Simulation summary

Calculations on Na2GeO3 in #36 with r²SCAN shifted to the HSE06 gap yield a long-wavelength refractive index of 1.60, an electronic contribution to the dielectric constant of 2.55, a RI at 589 nm of 1.62, an optical anisotropy Δn in the long-wavelength limit of 0.039, a birefringence at 589 nm of 0.040 and an Abbe's number of 43. In experiments on Na2GeO3 (Cmc21), the refractive index is 1.59 (orthorhombic, at 589 nm, single value).